DFT results

FeCrBr4 [Pc, no. 7], element: Cr by r²SCAN+U+V (U and V by linear response) => r2SCAN+U+V max. site moment 3.67 μB
LiVTe2 [P-3m1, no. 164] by DFT (PBE) => density ρ 5.59 g/cc, energy relative to competing phases 35 meV per atom, crystal binding energy relative to isolated atoms 3.52 eV/atom, DOS at the Fermi level 1.03 per eV per atom
MgFe2CrO6 [Pna21] by r2SCAN meta-GGA => average volume per atom 10.3 Å³ per atom
K3Ti3I14 [P-1] by r²SCAN+rVV10 => formation enthalpy -1.07 eV/atom
Li3B3N4 [Pbcm, no. 57] by r²SCANh => calculated direct band gap 3.64 eV, density ρ 2.16 g/cc
GdIr2 [Fd-3m] by r2SCAN meta-GGA => calculated energy gap 0.00 eV
RbMnAs [P4/nmm, no. 129] by HSE06 hybrid DFT => formation enthalpy -0.65 eV/atom
D019 VCo3 [P6_3/mmc, no. 194] by DFT (PBE) => G 138 GPa, Young's modulus 349 GPa
sulfamide (O2N2H4S) [Fdd2] by DFT (PBE) => density ρ 1.64 g/cc, crystal binding energy relative to isolated atoms 3.73 eV/atom [measured: density = 1.807 g/cm³]
Hg7Al2Br8 [P-1, no. 2] by r²SCAN+D4 => density ρ 6.37 g/cc, energy relative to competing phases 18 meV per atom
CaCu2Ga [R-3m, no. 166] by DFT (PBEsol) => density ρ 5.32 g/cc, DOS at the Fermi level 0.41 per eV per atom
YbFe2Si2 [I4/mmm, no. 139] by r2SCAN meta-GGA => formation enthalpy -0.48 eV/atom
Gd2S3-type scandium oxide by DFT (PBE) => density ρ 4.33 g/cc, crystal binding energy relative to isolated atoms 6.89 eV/atom [measured: Sc2O3 (Ia-3): density = 3.864 g/cm³ (powder, given as specific gravity), cohesive energy = 7.07 eV per atom (heats of formation)]
manganese nickel nitride (Mn3NiN) [P4/mmm, no. 123], transition: Curie by r²SCAN linear response => linear-response Curie–Weiss temperature ΘCW -141 K, spin-wave bandwidth (linear response) 339 meV, linear-response spin-wave stiffness constant 824 meV Å²
LuBiCl6 [P2_1/m, no. 11] by r²SCAN+rVV10 => calculated energy gap 3.81 eV
Rb2ZnOS [Cmc21] by DFT (PBE) => formation enthalpy -1.12 eV/atom
GdAu2 [Fddd] by r2SCAN meta-GGA => density ρ 14.18 g/cc, energy relative to competing phases 30 meV per atom, crystal binding energy relative to isolated atoms 4.44 eV/atom, DOS at the Fermi level 0.38 per eV per atom
K5Mo3Re8O31 [Amm2, no. 38] by r2SCAN meta-GGA (remark: the magnetic order is undecided) => lowest energy among non-FM spin configurations, referenced to FM -3 meV per magnetic atom
Cs4Sn3Br12 [R3m, no. 160] by r²SCAN+rVV10 => density ρ 4.39 g/cc, energy relative to competing phases 13 meV per atom, crystal binding energy relative to isolated atoms 3.04 eV/atom
chromium antimonate (CrSbO4) [I4_1md, no. 109] by r²SCAN+U => lowest energy among non-FM spin configurations, referenced to FM -9 meV per magnetic atom
NaLiMnO2 [P-4m2] by HSE06 hybrid DFT => calculated energy gap 2.10 eV
NaSmO2 [I41/amd] by r2SCAN meta-GGA => formation enthalpy -2.96 eV/atom
cubic dicalcium silicide by diffusion Monte Carlo on cohesion (with LDA's fixed nodes, against r²SCAN+rVV10) => ΔE_coh (DMC − DFT) -0.37 eV/atom
MgTa2C3 [Immm, no. 71] by r2SCAN meta-GGA => average volume per atom 11.2 Å³ per atom